DFT results

(11-20) rhombohedral AlBi2O6Ti surface [R-3], thickness t = 5.5 Å by r²SCAN => valence band maximum below the vacuum level 3.62 eV
(11-20) rhombohedral perovskite AlBiO3 surface, thickness t = 8.0 Å by optB88-vdW => electron affinity 3.81 eV
TiP-type ZrAs [P63/mmc], P substituting for As (site 1 of 2), 6.25% P by LDA => density of states N(E) averaged over approximately E_F ± 0.4 eV 0.313 states/eV per atom
Ag3As [P63/mmc], (0001) surface, 4.8 Å film by GGA-PBE => average nearest-neighbour interatomic distance 2.871 Å, z_max − z_min of the slab's atomic positions 2.392 Å, minimum interatomic distance 2.871 Å
orthorhombic GeO6Si2 [C222] by LAK (remark: doubtful: it includes the strain energy of another functional's geometry) => enthalpy of mixing ΔH_mix from the P6222 end members SiO2 and GeO2 4.818 meV/atom
BaSr2P2O8 [R-3m] by GGA-PBE => calculated width of the largest electronic gap close to E_F 5.350 eV, calculated HOMO-LUMO energy gap ΔE_HL 5.350 eV
tetragonal CuTh2 [I4/mcm] by r²SCAN => a-axis length 7.316 Å, cell parameter along the c axis 5.710 Å; vs measured: a = 7.28 Å (CuAl2 type (C16), X-ray powder diffraction)
GaAl3N4 [R-3m] by GGA-PBE => a-axis length 2.914 Å, cell parameter along the c axis 28.58 Å, mass per unit volume 4.900 g/cm3, average nearest-neighbour interatomic distance 2.051 Å, minimum interatomic distance 2.038 Å
monoclinic ordered MgSn0.5Si0.5O3 [Cc] by LDA (remark: doubtful) => directionally averaged hole effective mass (harmonic mean) 3.402 m0
orthorhombic ordered W0.5Mo0.5PI [Pmc21] by optB86b-vdW => average volume per atom 22.1 Å³/atom
monoclinic ordered MgSi0.5Ge0.5O3 [Cm] by GGA-PBEsol => bulk modulus 129 GPa
trigonal ordered GaSe0.75S0.25 [P3m1], arsenic dopant on a sulfur site (As_S), sublattice concentration 1/4 by MACE-MPA-0+D3(BJ) (machine-learned potential) => substitutional energy 1.46 eV
(100) tetragonal potassium hydrogen fluoride surface, thickness t = 5.6 Å by r²SCAN => z_max − z_min of the slab's atomic positions 4.277 Å, minimum interatomic distance 1.056 Å
tetragonal ordered Sn0.5Ge0.5Se2 [I-4], neutral germanium monovacancy (V_Ge), 30-atom supercell at +0.8% (001) epitaxial strain by HSE => calculated width of the largest electronic gap close to E_F 2.123 eV, calculated HOMO-LUMO energy gap ΔE_HL 2.123 eV
monoclinic CGeN2O [Cc] by GGA-PBEsol => directionally averaged hole effective mass (harmonic mean) 1.914 m0
trigonal Rb2SnF6 (rubidium hexafluorostannate(IV)) [P-3m1] by PW91 => average volume per atom 18.0 Å³/atom
(11-20) rhombohedral B2NP surface [R3m], thickness t = 8.7 Å by GGA-PBEsol => electron affinity 4.70 eV
rock-salt MgSe [Fm-3m], neutral Mg vacancy, 54-atom cell, Se-rich by PET-OMat-S (machine-learned potential) => formation enthalpy 0.54 eV
(100) alpha-cristobalite germanium oxide surface [P41212], thickness t = 5.0 Å by PBEsol+D3(BJ) => valence band maximum below the vacuum level 8.42 eV
trigonal MgAl2H8 (magnesium tetrahydroaluminate) [P-3m1], ultrathin sheet, 3 layers thick by r²SCAN+D3(BJ) => calculated E_g (direct) 5.543 eV
(100) orthorhombic Ge3Pt2 surface [Pnma], thickness t = 8.2 Å by GGA-PBEsol => density of states N(E) averaged over approximately E_F ± 0.2 eV 0.594 states/eV per atom
orthorhombic Cd2HgSTe2 [Imm2] by PBE0 => calculated E_gap 1.52 eV
cubic AlH3 (aluminium hydride) [Fd-3m], neutral hydrogen monovacancy (V_H), 64-atom supercell by GGA-PBE (remark: doubtful) => total spin moment per cell 1 μB
monoclinic NbS4Sc [P2/m], ultrathin sheet, 2 layers thick by PBE+D3(BJ) => average nearest-neighbour interatomic distance 2.459 Å, separation of the outermost nuclei along the surface normal 8.529 Å, mean layer spacing 5.606 Å
monoclinic ordered In0.8Ga0.2As0.4Sb0.6 [Cm], neutral indium monovacancy (V_In) (next to 1 As and 3 Sb), 30-atom supercell by HSEsol (remark: doubtful: the step to a band edge, which was taken from another method's bands, may not hold here) => calculated HOMO-LUMO energy gap ΔE_HL 0.000 eV
cubic ordered Sn0.75Si0.25C [P-43m] by optB88-vdW => Γ-point frequency of the computational cell's topmost phonon branch 654.5 cm⁻¹
PbO (lead monoxide), ultrathin sheet by HSE06@PBE => calculated E_gap 3.53 eV
(010) monoclinic ordered In0.2Al0.8P0.6As0.4 surface [Cm], thickness t = 8.0 Å by HSE => valence band maximum below the vacuum level 5.96 eV
hexagonal ordered Ta0.5Nb0.5N [P-6m2] by GGA-PBEsol => bulk modulus 354 GPa
GeSb2Te4 (GST-124), ultrathin sheet by HSE => electron affinity 3.96 eV
Ti2WSi6 [C222], (001) surface, 19.4 Å film by GGA-PBEsol => work function φ 3.81 eV
monoclinic Pt3Se2Te4 [Cm] by r²SCAN => a-axis length 12.95 Å, b 3.950 Å, cell parameter along the c axis 8.837 Å